## Ti4AlGe6Si [I-4m2]
r²SCAN results
bulk modulus: 122 GPa